Ca4N2ClI (space group R-3m)
functional: SevenNet-l3i5 (machine-learned potential)
bulk elastic modulus: 56 GPa